At the r2SCAN+rVV10 level, the reaction O-H* + SiMe2(NMe2)2 → O-SiMe(NMe2)2* + CH4 (first ligand exchange) on α-cristobalite SiO2(101) with 4.9 single silanols per nm² (1.63 nm² cell) shows a H-C distance at the transition state (a bond that the reaction forms) of 1.15 Å, a Si-O distance at the transition state (a bond that the reaction forms) of 3.01 Å, a O-H distance at the transition state (a bond that the reaction breaks) of 1.70 Å, a Si-C distance at the transition state (a bond that the reaction breaks) of 2.34 Å and a lower bound on the transition state's imaginary frequency of 84 cm-1.
According to r2SCAN+rVV10, the reaction NH3(g) + CH3* → NH2* + CH4(g) (exchange with a surface group; the molecule's H atom bonds to the surface group's C atom, and the rest of the molecule stays on the surface) at a surface Ga atom on otherwise clean GaN(10-10), strained by +3.0% in its plane (a neighbouring N bears H, 1.40 nm² cell) has a H-C distance at the transition state (a bond that the reaction forms) of 1.26 Å, a N-H distance at the transition state (a bond that the reaction breaks) of 1.57 Å, a Ga-C distance at the transition state (a bond that the reaction breaks) of 2.25 Å and a lower bound on the transition state's imaginary frequency of 809 cm-1.
According to r2SCAN+rVV10, the reaction N-H* + Mo(cht)(CO)3 → N-Mo(CO)3(cht·H)* (Mo(cht)(CO)3 = tricarbonyl(cycloheptatriene)molybdenum) on AlN(0001), with NH2 on three in four of the top Al atoms and NH3 on the rest (1.00 nm² cell) (remark: the polar slab has an unscreened field) has a H-C distance at the transition state (a bond that the reaction forms) of 1.21 Å, a Mo-N distance at the transition state (a bond that the reaction forms) of 4.17 Å, a N-H distance at the transition state (a bond that the reaction breaks) of 1.63 Å and a lower bound on the transition state's imaginary frequency of 193 cm-1.
According to r2SCAN+rVV10, the reaction O-H* + Ru(EtCp)2 → O-Ru(EtCp)* + EtCpH (Ru(EtCp)2 = bis(ethylcyclopentadienyl)ruthenium) on OH/4H-SiC(0001) (one OH on every first-layer Si) (simulation cell cross-section 0.98 nm²) (remark: crowded by its periodic images; on the hexagonally stacked one of this polytype's two terraces; the saddle covers only part of the step) has a H-C distance at the transition state (a bond that the reaction forms) of 1.09 Å, a Ru-O distance at the transition state (a bond that the reaction forms) of 2.43 Å, a O-H distance at the transition state (a bond that the reaction breaks) of 2.34 Å, a Ru-C distance at the transition state (a bond that the reaction breaks, shortest of 5) of 2.19 Å, a Ru-C distance at the transition state (a bond that the reaction breaks, longest of 5) of 3.02 Å and a lower bound on the transition state's imaginary frequency of 78 cm-1.
At the r2SCAN+rVV10 level, the reaction O-H* + RuCpEt(CO)2 → O-RuEt(CO)2* + CpH (RuCpEt(CO)2 = dicarbonyl(cyclopentadienyl)(ethyl)ruthenium) on a-TiO2 slab with 4.1 surface OH per nm² (simulation cell cross-section 1.46 nm²) (remark: one patch of a glass that a learned potential made) shows a H-C distance at the transition state (a bond that the reaction forms) of 1.31 Å, a Ru-O distance at the transition state (a bond that the reaction forms) of 2.09 Å, a O-H distance at the transition state (a bond that the reaction breaks) of 1.29 Å and a lower bound on the transition state's imaginary frequency of 968 cm-1.
At the r2SCAN+rVV10 level, the reaction C4H9* + H2 → C4H10 + H* at a full inhibitor layer of butanethiol (bound by BuSH → C4H9* + S* + ½ H2; 2.7 per nm²) on bare W(110) (1.48 nm² cell) shows a H-C distance at the transition state (a bond that the reaction forms) of 1.48 Å, a H-H distance at the transition state (a bond that the reaction breaks) of 2.38 Å, a C-W distance at the transition state (a bond that the reaction breaks, shortest of 4) of 2.42 Å, a C-W distance at the transition state (a bond that the reaction breaks, longest of 4) of 3.68 Å, a lower bound on the transition state's imaginary frequency of 1093 cm-1 and a zero-point correction to the transition-state energy (relative to the separated reactants) of 0.11 eV.
At the r2SCAN+rVV10 level, the reaction NH3(g) + CH3* → NH2* + CH4(g) (exchange with a surface group; the molecule's H atom bonds to the surface group's C atom, and the rest of the molecule stays on the surface) at a surface Ga atom on otherwise H-covered Al0.25Ga0.75N(0001) (H on three top atoms in four, a neighbouring Ga bears H, 1.04 nm² cell) (remark: one random arrangement of the alloy) shows a H-C distance at the transition state (a bond that the reaction forms) of 1.26 Å, a N-H distance at the transition state (a bond that the reaction breaks) of 1.57 Å, a Ga-C distance at the transition state (a bond that the reaction breaks) of 2.24 Å and a lower bound on the transition state's imaginary frequency of 764 cm-1.
At the r2SCAN+rVV10 level, the reaction Ru(dmbd)(CO)3 → C9H9O3Ru* + H* (dissociative adsorption; dmbd = 2,3-dimethylbutadiene) on Pt(111), with a quarter layer of O in fcc hollows (2×2) (periodic surface cell, 1.07 nm²) (remark: its electronic state is in doubt) shows a H-C distance at the transition state (a bond that the reaction breaks) of 2.04 Å and a lower bound on the transition state's imaginary frequency of 595 cm-1.
At the r2SCAN+rVV10 level, the reaction O-H* + Hf(MeCp)2Me2 → O-Hf(MeCp)2Me* + CH4 (Hf(MeCp)2Me2 = dimethylbis(methylcyclopentadienyl)hafnium) on β-Si3N4(0001) surface terminated with 6.0 OH nm⁻² and 6.0 NH nm⁻² (simulation cell cross-section 1.50 nm²) (remark: the slab has a lower form) shows a H-C distance at the transition state (a bond that the reaction forms) of 1.34 Å, a Hf-O distance at the transition state (a bond that the reaction forms) of 3.33 Å, a O-H distance at the transition state (a bond that the reaction breaks) of 1.28 Å, a Hf-C distance at the transition state (a bond that the reaction breaks) of 2.37 Å, a lower bound on the transition state's imaginary frequency of 1021 cm-1 and a zero-point correction to the transition-state energy (relative to the separated reactants) of -0.06 eV.
According to r2SCAN+rVV10, the reaction O-H* + Hf(MeCp)2Me(OMe) → O-Hf(MeCp)2(OMe)* + CH4 (Hf(MeCp)2Me(OMe) = methoxo(methyl)bis(methylcyclopentadienyl)hafnium) on amorphous HfO2 with 6.7 OH per nm² (1.19 nm² cell) (remark: one patch of a glass that a learned potential made) has a H-C distance at the transition state (a bond that the reaction forms) of 1.48 Å, a Hf-O distance at the transition state (a bond that the reaction forms) of 2.13 Å, a O-H distance at the transition state (a bond that the reaction breaks) of 1.14 Å, a Hf-C distance at the transition state (a bond that the reaction breaks) of 2.67 Å and a lower bound on the transition state's imaginary frequency of 825 cm-1.
According to r2SCAN+rVV10, the reaction O-H* + MgCp2 → O-Mg(C5H5)* + CpH (first ligand exchange) on hydroxylated β-Ga2O3(010) with 5.8 terminal and 5.8 bridging OH/nm² (periodic surface cell, 1.37 nm²) has a H-C distance at the transition state (a bond that the reaction forms) of 1.43 Å, a Mg-O distance at the transition state (a bond that the reaction forms) of 2.79 Å, a O-H distance at the transition state (a bond that the reaction breaks) of 1.24 Å, a Mg-C distance at the transition state (a bond that the reaction breaks, shortest of 5) of 2.58 Å, a Mg-C distance at the transition state (a bond that the reaction breaks, longest of 5) of 4.00 Å and a lower bound on the transition state's imaginary frequency of 1088 cm-1.
According to r2SCAN+rVV10, the reaction C6H6O3P* + H* → C6H6 + HO3P* at a full inhibitor layer of phenylphosphonic acid (bound by PhPO3H2 + OH* → PC6H6O3* + H2O; 3.6 per nm²) on a-Al2O3 slab with 7.2 surface OH per nm² (simulation cell cross-section 1.11 nm²) (remark: one patch of a glass that a learned potential made; the slab has a lower form) has a H-C distance at the transition state (a bond that the reaction forms) of 1.39 Å, a P-C distance at the transition state (a bond that the reaction breaks) of 2.08 Å, a O-H distance at the transition state (a bond that the reaction breaks) of 1.23 Å, a lower bound on the transition state's imaginary frequency of 1402 cm-1 and a zero-point correction to the activation barrier of -0.16 eV.
According to r2SCAN+rVV10, the reaction O-H* + InEt3 → O-InEt2* + C2H6 (first ligand exchange) on hydroxylated rutile SnO2(110) with 4.7 terminal OH and 4.7 bridging OH per nm² (periodic surface cell, 1.29 nm²) (remark: other bonds change too; sensitive to the slab's thickness) has a H-C distance at the transition state (a bond that the reaction forms) of 1.49 Å, a In-O distance at the transition state (a bond that the reaction forms) of 2.21 Å, a O-H distance at the transition state (a bond that the reaction breaks) of 1.17 Å, a In-C distance at the transition state (a bond that the reaction breaks) of 2.36 Å and a lower bound on the transition state's imaginary frequency of 864 cm-1.
At the r2SCAN+rVV10 level, the reaction CH3* → CH2* + H* (decomposition of an adsorbed fragment; the group's H moves to a surface C atom that is bonded to its site) at the two atoms of one dimer (C-CH3 and bare C) on otherwise H-covered diamond(001)-2×1 (periodic surface cell, 1.01 nm²) shows a H-C distance at the transition state (a bond that the reaction forms) of 1.44 Å, a C-H distance at the transition state (a bond that the reaction breaks) of 1.41 Å and a lower bound on the transition state's imaginary frequency of 2089 cm-1.
According to r2SCAN+rVV10, the reaction Si-H* + Hf(MeCp)2Me(OMe) → Si-Hf(MeCp)2(OMe)* + CH4 (ligand exchange on a hydrogen-ended surface) on Si(100)-(2×1)-H with singly H-terminated dimer atoms (periodic surface cell, 1.18 nm²) has a H-C distance at the transition state (a bond that the reaction forms) of 1.37 Å, a Hf-Si distance at the transition state (a bond that the reaction forms) of 3.99 Å, a Si-H distance at the transition state (a bond that the reaction breaks) of 1.96 Å, a Hf-C distance at the transition state (a bond that the reaction breaks) of 2.41 Å and a lower bound on the transition state's imaginary frequency of 1062 cm-1.
At the r2SCAN+rVV10 level, the reaction O-H* + O-ZnEt* → (O)2Zn* + C2H6 (later ligand exchange; following O-H* + ZnEt2 → O-ZnEt* + C2H6; the grafted Zn is bonded to two O of the surface) on amorphous InGaZnO4 with an areal OH density of 6.9 groups/nm² (periodic surface cell, 1.16 nm²) (remark: one patch of a glass that a learned potential made) shows a H-C distance at the transition state (a bond that the reaction forms) of 1.37 Å, a Zn-O distance at the transition state (a bond that the reaction forms) of 2.16 Å, a O-H distance at the transition state (a bond that the reaction breaks) of 1.31 Å, a Zn-C distance at the transition state (a bond that the reaction breaks) of 2.13 Å and a lower bound on the transition state's imaginary frequency of 1281 cm-1.